DFT results

Q: What does r2SCAN+rVV10 give for Ni(PF$_3$)$_4$ on the (101) face of low-cristobalite SiO$_2$ bearing 4.9 single silanol groups per nm² (adsorbed as the whole molecule, 0.61 per square nanometre)?
A: The deformation energy of the surface is 0.04 eV, the deformation energy of the adsorbate is 0.02 eV, the interaction energy of the deformed adsorbate and surface is -0.82 eV and the nonlocal dispersion term of the adsorption energy is -0.46 eV.

Task: estimate the r2SCAN+rVV10 result for HNMe2 adsorbed on Si(100)-(2×1), with one H on each dimer atom (adsorbed as the whole molecule, 0.85 per square nanometre).
Answer: deformation energy of the surface 0.01 eV, deformation energy of the adsorbate 0.00 eV, interaction energy of the deformed adsorbate and surface -0.32 eV and nonlocal dispersion term of the adsorption energy -0.17 eV

Q: What does r2SCAN+rVV10 give for amorphous Al$_2$O$_3$ bearing 7.2 OH per nm², with adsorbed HBr (adsorbed as the whole molecule, 0.90 per square nanometre) (remark: one small patch, and a learned potential made the glass; the surface is metastable, as it has a lower form; at best metastable, as a reacted form is lower in r2SCAN+rVV10)?
A: The deformation energy of the surface is 0.06 eV, the deformation energy of the adsorbate is 0.04 eV, the interaction energy of the deformed adsorbate and surface is -0.62 eV, the nonlocal dispersion term of the adsorption energy is -0.15 eV, the zero-point energy change on adsorption is 0.05 eV and the highest harmonic wavenumber of the adsorbate is 1999 cm-1.

Q: What does r2SCAN+rVV10 give for Si(nPr)(OMe)3 adsorbed on bare Ru(0001) (coverage 0.63 per nm², intact)?
A: The deformation energy of the surface is 0.07 eV, the deformation energy of the adsorbate is 0.22 eV, the interaction energy of the deformed adsorbate and surface is -2.22 eV and the nonlocal dispersion term of the adsorption energy is -0.92 eV.

Task: estimate the r2SCAN+rVV10 result for SiCl$_4$ on the bare (001) surface of anatase TiO$_2$ (adsorbed as the whole molecule, 0.78 per square nanometre) (remark: the real surface's reconstruction is left out; at best metastable, as a reacted form is lower in r2SCAN+rVV10).
Answer: deformation energy of the surface 1.62 eV, deformation energy of the adsorbate 3.11 eV, interaction energy of the deformed adsorbate and surface -6.70 eV, nonlocal dispersion term of the adsorption energy -0.43 eV, zero-point energy change on adsorption 0.03 eV and highest harmonic wavenumber of the adsorbate 895 cm-1

Task: estimate the r2SCAN+rVV10 result for SiMe2(NMe2)2 adsorbed on β-Si3N4(0001) with 6.0 F and 6.0 NH per nm² (coverage 0.67 per nm², intact).
Answer: deformation energy of the surface 0.02 eV, deformation energy of the adsorbate 0.13 eV, interaction energy of the deformed adsorbate and surface -0.68 eV and nonlocal dispersion term of the adsorption energy -0.46 eV

Q: What does r2SCAN+rVV10 give for ReO3Me adsorbed on bare Cu(111) (coverage 1.14 per nm², intact)?
A: The deformation energy of the surface is 0.14 eV, the deformation energy of the adsorbate is 2.02 eV, the interaction energy of the deformed adsorbate and surface is -3.16 eV and the nonlocal dispersion term of the adsorption energy is -0.48 eV.

Q: What does r2SCAN+rVV10 give for atomic O adsorbed on bare monoclinic HfO2(001) (coverage 0.95 per nm²) (remark: the surface is metastable, as it has a lower form)?
A: The deformation energy of the surface is 1.14 eV, the interaction energy of the deformed adsorbate and surface is -4.14 eV, the nonlocal dispersion term of the adsorption energy is -0.12 eV, the zero-point energy change on adsorption is 0.08 eV and the highest harmonic wavenumber of the adsorbate is 871 cm-1.

Q: What does r2SCAN+rVV10 give for HBr adsorbed on bare TiN(111), ending in Ti (coverage 1.08 per nm², intact) (remark: the slab's magnetism is unchecked; the slab's magnetism is probably much exaggerated; at best metastable, as a reacted form is lower in r2SCAN+rVV10)?
A: The deformation energy of the surface is 0.02 eV, the deformation energy of the adsorbate is 0.03 eV, the interaction energy of the deformed adsorbate and surface is -0.55 eV, the nonlocal dispersion term of the adsorption energy is -0.18 eV, the zero-point energy change on adsorption is 0.01 eV and the highest harmonic wavenumber of the adsorbate is 2109 cm-1.